Calculated properties

Compound  System  Method  Remark  Energy of the transition state less that on the clean surface, both relative to the gas [eV]
the reaction CH3OH* + F* → CH3O* + HF* on Ru(0001) precovered with 11.8 F per nm²  1.02 nm² cell  optB88-vdW//rev-vdW-DF2  the same calculation in rev-vdW-DF2 missed its lab check on clean surfaces' barriers; only an estimate, as no saddle converged; it binds differently on the clean surface  1.01